First-principles data

Q: What does rev-vdW-DF2 give for the elementary step CH2ICH* + * → CH2CH* + I* on W(110) (remark: the saddle is mainly another motion than the bond's breaking)?
A: The C-I distance in the transition state (breaking bond) is 2.26 Å, the magnitude of the transition state's imaginary frequency (rigid slab) is 22 cm-1, the net Bader charge on the adsorbate in the transition state is -0.82 e and the zero-point correction to the forward barrier is -0.01 eV.